| Formula | System | Method | Remark | E$_B$(Mo 3d5/2) (E$_F$ = 0, calibrated to one experimental line) [eV] | ΔBE(Mo 3d5/2) vs. the substrate peak [eV] |
|---|---|---|---|---|---|
| clean Mo(110) surface | surface Mo atom (bonded to H and 10 Mo; level with the adsorbate-free surface's top heavy atom; one of 2 alike) beside the adsorbed product of the step B2H6 → H* + B2H5* (B2H6 dissociates at its B-H bond), surface coverage 0.89 nm⁻² | RPBE ΔSCF on r²SCAN+rVV10 geometries | its lab check passed, but had no case like this; the product may have lower forms | 227.71 | -0.18 |